Formula  Space group  Functional  Mean surface energy of the equilibrium shape [J/m²]  Share of the equilibrium shape on its main form of face [%]  Flatness of the equilibrium shape  Elongation of the equilibrium shape  Sphericity of the equilibrium shape  Formation energy of a 5 nm particle [eV per atom]
Ta3Se7  Pmmn  r²SCAN+rVV10  0.42  38  1.76  1.42  0.83  -0.740